Simulation summary

r²SCAN run on HoPtBi [F-43m, cubic] finished: volume = 25 Å³ per atom
r²SCAN run on wurtzite LiBr finished: density = 2.88 g/cm³, energy above competing phases = -922 meV/atom, cohesive energy = 3.20 eV/atom; vs experiment: LiBr (NaCl type, Fm-3m): cohesive energy 3.23 eV per atom; LiBr (phase not stated): density 3.464 g/cm³ (298 K, cubic)
r²SCAN run on Hf6O [R-3], (11-26) surface finished: work function = 3.5 eV
r2SCAN, from the Fermi surface run on Ti2NbO6 [P42/mnm, tetragonal] finished: mean plasma frequency = 2.62 eV
r²SCAN run on Mn2Fe3Ge [P63/mmc, hexagonal] finished: density = 7.32 g/cm³, energy above competing phases = 77 meV/atom, cohesive energy = 4.08 eV/atom, states at Fermi level = 0.51 per eV per atom
HSE06 run on KLaTe2 [R-3m, rhombohedral] finished: lattice thermal conductivity in its best direction at 300 K by the Boltzmann equation in HSE06 = 2.86 W/(m K)
r2SCANh run on BaY2(TeO3)4 [P-1, triclinic] finished: electronic permittivity = 3.25, lowest optical vibration at Γ = 16 cm⁻¹, highest vibration at Γ, with the longitudinal shift = 835 cm⁻¹
Boltzmann equation in the hybrid HSE06 run on Sc3MoN4 [P2/c, monoclinic] finished: mean width of the phonons, as a share of their frequency, at 300 K by the Boltzmann equation in HSE06 = 1.28 %
r²SCAN run on MnAu5 [Pmmn, orthorhombic], (011) facet finished: work function = 4.8 eV
r²SCAN run on MgRu4Si3 [Im-3m, cubic], (100) facet finished: surface energy = 2.3 J/m²
r2SCAN+rVV10 run on NaFeAlH6 [P312, trigonal], (0001) facet, treated as non-magnetic finished: ionization energy = 2.5 eV
r²SCAN run on RuIn3 [P42/mnm, tetragonal], (101) facet (remark: may be polar) finished: surface energy = 1.2 J/m²
HSEsol run on Ba4In2Te2S5 [P4/mbm, tetragonal] finished: electronic permittivity = 5.79, lowest optical vibration at Γ = 50 cm⁻¹, highest vibration at Γ, with the longitudinal shift = 366 cm⁻¹
r²SCAN run on NaTl-type LiCd [Fd-3m, cubic] finished: volume = 19 Å³ per atom
r2SCAN, with independent particles run on La7Sn3N2 [Cmmm, orthorhombic] finished: film's extinction coefficient k at 193 nm = 1.90, film's refractive index n at 193 nm = 1.02
r²SCAN run on Fe6Ga2Al [C2/m, monoclinic] finished: shear modulus = 57 GPa, Young's modulus = 153 GPa